Computed values

In$_{2}$Te$_{5}$ (space group Cmc2$_{1}$), freestanding sheet, 2-layer | PBEsol+D3 | valence band maximum below the vacuum level: 4.9 eV
AgCu$_{3}$O$_{2}$, (0001)-oriented film, ~12 Å thick, indexed on the ordered crystal's axes, outermost O replaced by Se | LDA | valence band maximum below the vacuum level: 5.3 eV
SnBiSbSe$_{4}$ (space group R3m), freestanding sheet, 1L | r2SCAN+rVV10 (remark: doubtful) | valence band maximum below the vacuum level: 5.7 eV
InAl2PAs2 (space group Imm2), (100) surface, 6.1 Å film | PBE+D4 | valence band maximum below the vacuum level: 5.4 eV
KO$_{3}$Br (11$\bar{2}$0) (space group R3m), film thickness 9.1 Å | HSE06@PBE | valence band maximum below the vacuum level: 7.6 eV
InS (space group R3m), sheet, 4 layers | revPBE+D3(BJ) (remark: doubtful) | valence band maximum below the vacuum level: 6.0 eV
As$_{4}$S$_{3}$Se$_{3}$ (space group Cm), freestanding sheet, 1L | HSE06@PBE | valence band maximum below the vacuum level: 5.6 eV
ZnSn$_{3}$O$_{4}$ (space group I4mm), freestanding sheet, 3-layer | PBE+D3(BJ) (remark: doubtful) | valence band maximum below the vacuum level: 5.1 eV
MgCd$_{2}$ZnS$_{4}$ (11$\bar{2}$0) (space group P3m1), film thickness 4.0 Å | revPBE+D3(BJ) | valence band maximum below the vacuum level: 6.3 eV
MgZnO$_{2}$ (11$\bar{2}$0) (space group R3m), film thickness 4.8 Å | PBE | valence band maximum below the vacuum level: 5.5 eV
W$_{2}$MoS$_{3}$Se$_{3}$, Br$_\text{S}$ (site 2 of 3) in a sheet, 1 of 9 replaced | PBEsol | valence band maximum below the vacuum level: 4.0 eV
HfO$_{2}$ (100) (space group P4$_{2}$/nmc), film thickness 9.0 Å | HSE06@PBE | valence band maximum below the vacuum level: 6.2 eV